First-principles data

Q: What does optB88-vdW//rev-vdW-DF2 give for the surface reaction SiF2N(CH3)2_ads → SiFN(CH3)2_ads + F_ads on NiSi(010) terminated by both Ni and Si atoms (axis convention b < a < c) (remark: not checked against measurements)?
A: The surface reaction energy ΔE, each adsorbate in its own cell is -0.39 eV.

Q: What does r2SCAN with half a core hole give for an O atom (neighbours Ga at 1.98 Å (which has 5 O), In at 2.08 Å (5 O), In at 2.24 Å (6 O), Zn at 2.30 Å (5 O)) in low-density a-InGaZnO4 model with ρ = 5.53 g·cm⁻³ (defect-free quenched configuration #7, spectral broadening 1 eV, measured ZnO peak used as the energy calibration standard) (remark: not checked against measurements; a learned potential made the glass)?
A: The O K-edge XAS cross section at the maximum of the sole peak is 1.28 Mb.

Task: estimate the HSE06 on r2SCAN geometries result for an O atom (bonded to 3 In and 1 Ga at 1.97 to 2.41 Å) in amorphous indium gallium oxide with an atomic In:Ga ratio of 2:1 (non-defective cell, melt-quench realization 8) (remark: such values missed their lab check; a learned potential made the glass).
Answer: ¹⁷O quadrupolar coupling constant C_Q -3.17 MHz

Task: estimate the HSE06-D3(BJ) on r2SCAN+rVV10 geometries result for single F atom on free-standing 1L h-BN with a 21.8° 5–7 tilt grain boundary and N–N bonds (the two faces of the relaxed defect are inequivalent, one labelled upper) (remark: barely checked against measurements).
Answer: energy released on binding the free atom at its most stable site 2.91 eV, relative energy at the most stable site, ½ F2 reference -2.16 eV and energy of the most stable site referenced to the pristine-sheet adatom -1.83 eV

Task: estimate the r2SCAN on HSE06 geometries result for the Al_Si-H_i associate in zirconium(IV) silicate (ZrSiO4) (I41/amd) (charge +1, spin 1/2, about C1 symmetry, nucleus: O with 1 Si at 1.63 Å and 2 Zr at 2.12 to 2.33 Å, 2.85 Å from the atom with the most spin) (remark: the sign means little, as η is near 1).
Answer: ¹⁷O quadrupole coupling constant 2.55 MHz

Task: estimate the optB88-vdW on rev-vdW-DF2 geometries result for an ordered monolayer of the sulfonic acid C12H26O3S (R-SO3H → RSO3* + H*, R = dodecyl, H* on a surface anion) on bare RuO2(110) (2.55 molecules per nm², 1 per cell) (remark: not checked against measurements; r2SCAN+rVV10's magnetism here may be an artefact; noisy by about 0.05 eV).
Answer: work function of the unfunctionalized surface 5.75 eV

Task: estimate the ωB97X-D3(BJ) result for the abstraction reaction Ga(CH3)3 + CF3 → Ga(CH2)(CH3)2 + CHF3 in the gas phase.
Answer: reacting C-H bond length in reactant 1 1.10 Å, C-H Mayer BO (reacting bond, reactant 1) 0.95, Hirshfeld charge of Ga in the first reactant 0.52 e and Hirshfeld atomic charge of the carbon at the reaction centre in the first reactant -0.29 e

Task: estimate the ωB97M-V/SMD//B3LYP-D4 result for IM2 (aqueous Si–Ge cleavage by OH⁻, SiH2(GeH3)-GeH3 cluster model of SiGe) (2 further explicit waters, etchant at 1 mol/L, associative path; at this point: with the bond broken and a new group on the center).
Answer: IAO-derived charge of the silicon center 0.88 e, intrinsic atomic orbital (IAO) charge of the departing germanium -0.37 e and Si-O Wiberg bond order (new bond) 0.74

Q: What does HSE06 on r2SCAN+rVV10 geometries give for anatase TiO2 with 3 V for Ti and 1 Li for Ti in 16 formula units (lowest arrangement found, stress-free, space group P1) (remark: not checked against measurements)?
A: The computed VBM–CBM gap is 3.33 eV.

Q: What does r2SCAN+rVV10 give for the reaction MoOCl4 → MoOCl3* + Cl* (dissociative adsorption) on adsorbate-free Pt(111) (periodic surface cell, 1.07 nm²) (remark: its electronic state is in doubt; the path was followed in a higher electronic state)?
A: The zero-point energy correction to the reaction energy from the separated reactants to the product is 0.00 eV.

Q: What does HSE give for the Si_Hf-Ti_Hf associate in baddeleyite-type hafnium(IV) oxide (charge -1, spin 1/2, about C1 symmetry, nucleus: Hf with 7 O at 2.06 to 2.24 Å, 3.34 Å from the atom with the most spin) (remark: hardly checked against measurements for such a metal; the isotropic part lacks core polarization)?
A: The ¹⁷⁷Hf HFC principal value Aii (lowest in magnitude) is 4.19 MHz, the intermediate-magnitude principal value of the ¹⁷⁷Hf hyperfine tensor is 4.53 MHz and the ¹⁷⁷Hf principal hyperfine coupling constant (largest in magnitude) is 4.77 MHz.

Q: What does HSE give for the S_Ge-O_i associate in germanium-I (experimental lattice parameters, charge state +2, Cs symmetry)?
A: The average O–Ge bond length (2 bonds of the defect O, 64-site supercell, single k-point) is 1.756 Å and the average S–Ge bond length (2 bonds of the defect S, 64-site supercell, single k-point) is 2.419 Å.

Task: estimate the HSE06 on r2SCAN geometries result for an In atom (neighbours O at 2.06, 2.11, 2.13, 2.25, 2.29 and 2.62 Å; nearest metal Ga at 2.92 Å; 5.06 Å from the defect) at an O vacancy holding one H (charge 0; as H on metal; the missing O was bonded to 2 Ga and 2 Zn; nearest metals Ga at 1.8 Å, Zn at 1.8 Å, Zn at 2.5 Å, Ga at 2.6 Å and Zn at 3.3 Å) in non-crystalline In–Ga–Zn oxide with [In]:[Ga]:[Zn] = 1:1:4 (remark: a learned potential made the glass; it may ionize in a larger cell; this form is never the stable one in HSE06).
Answer: Ns↑ − Ns↓ in the atom's PAW sphere 0.003 electrons, p-electron spin moment of the atom within its PAW sphere 0.001 electrons and d-projected spin population within the atomic PAW sphere 0.000 electrons

Q: What does HISS give for an O vacancy with 2 N in place of 2 O beside it near the interface of amorphous Al2O3 on ZnO(11-20) (at a depth of 0.5 Å in amorphous Al2O3 from interface 1) (remark: one site in one model; shallow levels aren't counted; a nearby site is lower; a lower state of another sort isn't counted)?
A: The equilibrium trap charge state with the Fermi level at Ev of ZnO is 2 e and the stable charge state for the Fermi level at the ZnO conduction band minimum is 0.00 e.

Q: What does PBEsol at r2SCAN's lattice give for Ti on Hf's site next to interstitial H in HfSiO4 (I41/amd) (charge 0, C1 symmetry, local vibrational mode: the highest of 3, mainly a stretch of O-H)?
A: The vibrational frequency in the harmonic approximation is 3155 cm-1.

Q: What does r2SCAN+rVV10 give for an O atom (bonded to H and O; donating an H bond to O) of intact adsorbed H2O2 on hydroxylated anatase TiO2(001), with 4.7 terminal OH per nm² (coverage 0.78 per nm²) (remark: the real surface's full reconstruction is left out)?
A: The interatomic distance between bonded O and H atoms is 0.98 Å, the d_O-O is 1.44 Å, the H-bond distance between its own H and the accepting O atom is 1.88 Å and the height above the topmost non-hydrogen atom of the adsorbate-free surface is 1.1 Å.

Task: estimate the ωB97M-V//ωB97X-D3(BJ) result for the gas-phase dissociative ionization e⁻ + Co(CO)2(NO)(py) → Co(CO)(NO)(py) + CO⁺ + 2 e⁻ (py: pyridine) (remark: not checked against measurements; spin-contaminated).
Answer: 0 K thermochemical threshold energy 15.23 eV

Task: estimate the r²SCAN result for a Ga atom (bonded to 5 O; to 4 O without the defect; 3.44 Å from the defect) at interstitial H (charge -1; as a hydroxyl; nearest metals Ga at 2.3 Å, Ga at 2.5 Å, Ga at 2.6 Å, Ga at 2.7 Å and Ga at 2.7 Å) in amorphous indium gallium oxide with an atomic In:Ga ratio of 1:5 (remark: not checked against measurements; a learned potential made the glass; metals trap two of the electrons, and in HSE06 such forms are almost never as stable as charge +1; includes a lasting rearrangement of the glass; without the cell's charged background, about 0.2 eV higher per unit of positive charge; with the core hole its sign may differ).
Answer: Ga 1s BE shift (initial state only) vs. mean Ga BE of the defect-free film 0.03 eV and initial-state gallium 1s core-electron binding energy minus that of the same atom without the defect 0.04 eV

Q: What does rev-vdW-DF2 give for RuCl2(CO)3* → RuCl(CO)3* + Cl* on Ru(0001) precovered with 3.9 Cl/nm² (cell cross-section 1.02 nm^2) (remark: this method missed its lab check on clean surfaces' barriers)?
A: The transition-state destabilisation relative to the clean surface, both energies referenced to the gas (positive = less stable) is 0.97 eV.

Task: estimate the r2SCAN+rVV10 result for a Mo_i center in galena (lead monosulfide).
Answer: net atomic charge of Mo from Bader analysis, defect charge state +4 1.32 e, net atomic charge of Mo from Bader analysis, defect charge state +3 1.19 e, net atomic charge of Mo from Bader analysis, defect charge state +2 1.06 e and net atomic charge of Mo from Bader analysis, defect charge state +1 0.95 e

Q: What does HSE give for a Zn_Al center in rhombohedral lanthanum aluminium oxide (most stable geometry for each charge state) (remark: rough, as the host's stress is far from linear; the supercell may bias an open shell's anisotropy; not checked against measurements)?
A: The E_f(strained) − E_f(unstrained) for q = +1 at EF = E_VBM, hydrostatic ΔV/V0 = -1.5% is 145 meV, the E_f(strained) − E_f(unstrained) for q = +1 at EF = E_VBM, hydrostatic ΔV/V0 = +1.5% is -146 meV, the change in defect formation energy at -1% strain under uniaxial stress along [100] for charge state +1, most favorable orientation, Fermi level at the VBM is 101 meV and the change in defect formation energy at +1% strain under uniaxial stress along [100] for charge state +1, most favorable orientation, Fermi level at the VBM is -25 meV.

Task: estimate the GGA-PBEsol result for an Al_i center in alpha-gallium sesquioxide (R-3c) (net charge +3 e).
Answer: on-site force constant of Al along the softest direction 18.3 eV/Å², intermediate principal value of the onsite force-constant tensor Φii of the aluminum atom 18.3 eV/Å² and on-site IFC of Al (stiffest axis) 31.2 eV/Å²

Task: estimate the HSE result for the La_Zr-N_O associate in monoclinic zirconium(IV) oxide (most stable geometry for each charge state) (remark: the supercell may bias an open shell's anisotropy; its two charges lie on unlike sites or axes; it may have changed its form; not checked against measurements).
Answer: thermodynamic transition level ε(+1/0) relative to the valence band maximum under -2% biaxial strain in the (001) plane 1.917 eV

Q: What does HSE give for a Cu_Al center in GaAl3P4 (P-43m) (ordered compound, μi set to the pure elements) (remark: not checked against measurements)?
A: The formation energy for EF in the middle of the band gap is 2.76 eV, the favoured charge state with the Fermi energy at the middle of the band gap is -1 e, the formation energy E_f of the defect with charge +1 for a Fermi level at the top of the valence band is 3.19 eV, the formation energy E_f of the defect with charge 0 for a Fermi level at the top of the valence band is 3.24 eV, the formation energy E_f of the defect with charge -1 for a Fermi level at the top of the valence band is 3.92 eV and the formation energy E_f of the defect with charge -2 for a Fermi level at the top of the valence band is 5.14 eV.